amorphous SiO2 on monolayer MoS2, S vacancy with added 2 F (charge 0; 0.8 Å into the monolayer MoS2 from the interface; nearest its centre are F at 1.6 Å, S at 2.2 Å and S at 2.3 Å) in a stack; PBEsol on HSE06+D3(BJ) geometries (remark: atoms' shifts narrowly missed their lab check; one small model of the interface); S 2p ΔBE due to the defect (initial state, single atom, r = 3.3 Å from the defect centre) 0.19 eV; S 2p ΔBE due to the defect (initial state, single atom, r = 3.5 Å from the defect centre) 0.16 eV; O 1s ΔBE due to the defect (initial state, single atom, r = 3.7 Å from the defect centre) -0.38 eV; Mo 3d ΔBE due to the defect (initial state, single atom, r = 3.8 Å from the defect centre) 0.43 eV; O 1s ΔBE due to the defect (initial state, single atom, r = 4.0 Å from the defect centre) -2.26 eV; S 2p ΔBE due to the defect (initial state, single atom, r = 4.0 Å from the defect centre) 0.15 eV